According to r2SCAN, Cu2MnLiF7 in P-1 has a net spin moment of 0.00 Bohr magnetons per atom.

At the WC level, alpha-quartz silicon dioxide shows a calculated VBM–CBM gap of 5.81 eV. As measured, it has a band gap of 9.0 eV (quartz, approximate).

According to r2SCAN, tetragonal cuprous mercuric iodide (-1.2% (100) biaxial strain) has a c-axis lattice parameter of 12.47 angstrom, a density of 5.996 g/cm³, a mean nearest-neighbour (NN) spacing of 2.643 angstrom, a shortest I–X distance (X in the first shell) of 2.609 angstrom, a longest center-to-vertex distance in the I coordination polyhedron of 2.847 angstrom and a strain along the (100) plane normal of 1.384 %. In experiments on unstrained Cu2HgI4 (I-42m), the density is 6.009 g/cm³. In experiments on unstrained Cu2HgI4 (β, I-42m), a = 6.08, c = 12.218 Å.

At the PBEsol level, GaSc5Y2N8 in P4/mmm (+2% (001) biaxial strain) (remark: without LO-TO splitting) shows a maximum zone-center phonon frequency (no LO-TO splitting) of 656 cm-1.

According to PBE, HgCd2MgSe4 in Amm2 (remark: without LO-TO splitting) has a maximum zone-center phonon frequency (no LO-TO splitting) of 263 cm-1.

At the HSE06 level, a nanosheet of ZnHgCl4 shows a calculated VBM–CBM gap of 3.80 eV.

At the LAK level, Mo3WSTe7 in Pm ([010]–[001] shear strain: +2.25%) shows a density of states within about 0.4 eV of the Fermi energy of 0.249 states/eV per atom.

According to LAK, Li2GeTeO6 in R3 has a harmonic mean of the directional hole effective masses of 2.112 m0.

According to r2SCAN, MnSnNBi in P3m1 (remark: not the ground state) has a density of states within about 0.2 eV of the Fermi energy of 0.363 states/eV per atom, a ⟨v_F⟩ of 5.496 10⁵ m/s, a degree of spin polarisation around E_F of 6.49 % and a largest atomic spin magnetic moment of 4.071 μ_B.

At the MACE-MPA-0 (machine-learned potential) level, Sn2Ge3S5 in C2/m shows a formation energy per atom of -0.27 eV per atom.

According to HSE06, gallium ferrite in R32 (at 4 GPa) has a calculated VBM–CBM gap of 3.81 eV. Experiment gives FeGaO3 (Pna21) at ambient pressure a band gap of 2.3 eV (approximate value).

At the PBE+U level, V2YNaO6 in Pmn21 shows an atomic volume of 11.1 Å3/atom.

According to PBEsol, Ta3C2Si in P63/mmc has a bulk modulus K of 263 GPa.

At the r2SCAN level, cubic barium titanium oxide in Pm-3m (+2.4% (001) biaxial strain, out-of-plane dimension fixed) shows a mean nearest-neighbour (NN) spacing of 2.190 angstrom, a shortest Ba–X distance (X in the first shell) of 2.861 angstrom and a longest center-to-vertex distance in the Ba coordination polyhedron of 2.895 angstrom.

According to PBE, L10 PtNi has a density of 15.74 g/cm³, a mean nearest-neighbour (NN) spacing of 2.641 angstrom, an a of 2.718 angstrom, a c-axis lattice parameter of 3.624 angstrom and an avg. NN distance at the Pt site (12 neighbors) of 2.667 angstrom.

At the PBE level, TlBPAs in R3m (remark: doubtful: it includes the strain energy of another functional's geometry) shows a formation energy per atom of 0.35 eV per atom.